Simulation summary

PBE+rVV10L gives ZnSnO₃ in C2/m an electron effective mass of 0.24 electron masses.
LDA gives a sheet of WMoS2Te2 in Cm (2 layers) an electron effective mass of 0.45 electron masses.